Computed values

Crystal & Symmetry & System & Theory & Surface energy [J/m²] \\
\hline
InAlO3 & Pnma, orthorhombic & (100) facet, 7.9 Å film & PBEsol & 1.5 \\